DFT results

## α-cristobalite SiO₂(101) surface with 4.9 single silanol groups per nm², band of the Hf-O stretch of O bonded to Hf (one mode per cell) at the reacting site after the step O-HfCl3* + O → O-HfOCl2* + Cl (earlier: HfCl4 binds at O-H and loses Cl as HCl), A_cell = 1.6 nm²
GGA-PBEsol results
remark: the product may have lower forms
⟨d⟩ of the stretching bonds: 1.945 angstrom